Simulation summary

formula & space group & case & method & remark & isotropic ¹¹B hyperfine coupling a [MHz] & axial ¹¹B hyperfine coupling b (A∥ = a + 2b) [MHz] \\
\hline
cubic BN & #216 & Cr on the B site, charge +1, spin 1, about Td symmetry, nucleus: B with 4 N at 1.55 to 1.57 Å, 4.44 Å from the atom with the most spin, mean of 12 alike & HSE06 & in a test radical the isotropic part was over 25% off the all-electron value & 0.16 & 0.28 \\